RbAgCO3 (No. 73) was studied in r2SCAN shifted to the HSE06 gap, where its onset of direct absorption at 1 per μm equals 4.80 eV, its theoretical onset above band gap equals 0.92 eV, its onset of direct absorption at 10 per μm equals 4.97 eV, its direct absorption at 589 nm equals 0.00 per μm and its efficiency of an ideal solar cell 0.5 μm thick by direct absorption equals 0.0 %.
Cs2SrThO4 (No. 10) was studied in r2SCAN shifted to the HSE06 gap, where its onset of direct absorption at 1 per μm equals 4.30 eV, its theoretical onset above band gap equals 0.60 eV, its onset of direct absorption at 10 per μm equals 5.74 eV, its direct absorption at 589 nm equals 0.00 per μm and its efficiency of an ideal solar cell 0.5 μm thick by direct absorption equals 0.0 %.
KGaP2S7 (No. 5) was studied in r2SCAN shifted to the HSE06 gap, where its onset of direct absorption at 1 per μm equals 3.26 eV, its theoretical onset above band gap equals 0.15 eV, its onset of direct absorption at 10 per μm equals 3.53 eV, its direct absorption at 589 nm equals 0.00 per μm and its efficiency of an ideal solar cell 0.5 μm thick by direct absorption equals 2.6 %.
double perovskite Ca2InNbO6 was studied in r2SCAN shifted to the HSE06 gap, where its onset of direct absorption at 1 per μm equals 5.35 eV, its theoretical onset above band gap equals 0.27 eV, its onset of direct absorption at 10 per μm equals 5.47 eV, its direct absorption at 589 nm equals 0.00 per μm and its efficiency of an ideal solar cell 0.5 μm thick by direct absorption equals 0.0 %.
KBaFeO3 (Cmce) was studied in r2SCAN+U shifted to the HSE06 gap, where its onset of direct absorption at 1 per μm equals 4.47 eV, its theoretical onset above band gap equals 0.02 eV, its onset of direct absorption at 10 per μm equals 4.87 eV, its direct absorption at 589 nm equals 0.00 per μm and its efficiency of an ideal solar cell 0.5 μm thick by direct absorption equals 0.0 %.
Within r2SCAN+rVV10 shifted to the HSE06 gap, Rb2NdTbS4 (No. 10) (remark: 4f levels left out) is found to have an onset of direct absorption at 1 per μm of 3.60 eV, a theoretical onset above band gap of 0.48 eV, an onset of direct absorption at 10 per μm of 3.75 eV, a direct absorption at 589 nm of 0.00 per μm and an efficiency of an ideal solar cell 0.5 μm thick by direct absorption of 0.9 %.
HT-LiCoO2 was studied in r2SCAN+U shifted to the HSE06 gap, where its onset of direct absorption at 1 per μm equals 4.31 eV, its theoretical onset above band gap equals 0.08 eV, its onset of direct absorption at 10 per μm equals 4.42 eV, its direct absorption at 589 nm equals 0.00 per μm and its efficiency of an ideal solar cell 0.5 μm thick by direct absorption equals 0.0 %.
Within r2SCAN shifted to the HSE06 gap, Ag2VO2(AsO4) (No. 2) is found to have an onset of direct absorption at 1 per μm of 2.96 eV, a theoretical onset above band gap of 0.05 eV, an onset of direct absorption at 10 per μm of 3.58 eV, a direct absorption at 589 nm of 0.00 per μm and an efficiency of an ideal solar cell 0.5 μm thick by direct absorption of 4.9 %.
Within r2SCAN shifted to the HSE06 gap, Tb(SeO3)F (No. 11) (remark: 4f levels left out) is found to have an onset of direct absorption at 1 per μm of 5.61 eV, a theoretical onset above band gap of 0.12 eV, an onset of direct absorption at 10 per μm of 6.27 eV, a direct absorption at 589 nm of 0.00 per μm and an efficiency of an ideal solar cell 0.5 μm thick by direct absorption of 0.0 %.
KZnCrCl6 (No. 163) was studied in r2SCAN+U+rVV10 shifted to the HSE06 gap, where its onset of direct absorption at 1 per μm equals 4.21 eV, its theoretical onset above band gap equals 0.00 eV, its onset of direct absorption at 10 per μm equals 4.33 eV, its direct absorption at 589 nm equals 0.00 per μm and its efficiency of an ideal solar cell 0.5 μm thick by direct absorption equals 0.0 %.
Within r2SCAN shifted to the HSE06 gap, CsNdF4 (No. 123) (remark: 4f levels left out) is found to have an onset of direct absorption at 1 per μm of 8.42 eV, a theoretical onset above band gap of 0.55 eV, an onset of direct absorption at 10 per μm of 9.66 eV, a direct absorption at 589 nm of 0.00 per μm and an efficiency of an ideal solar cell 0.5 μm thick by direct absorption of 0.0 %.
Within r2SCAN+rVV10 shifted to the HSE06 gap, C24H20Br2N2O4 (No. 2) is found to have an onset of direct absorption at 1 per μm of 5.08 eV, a theoretical onset above band gap of 0.12 eV, an onset of direct absorption at 10 per μm of 5.16 eV, a direct absorption at 589 nm of 0.00 per μm and an efficiency of an ideal solar cell 0.5 μm thick by direct absorption of 0.0 %.